Computed values

We ran PET-MAD-S 1.6 (machine-learned potential) on GaN₂Y (space group R3̄m) and found that its atomic volume is 11.9 A^3/atom.
We ran PBE on ordered Hf₀.₂₅Zr₀.₇₅Se₂ (space group Pmm2) and found that its atomic volume is 24.2 A^3/atom.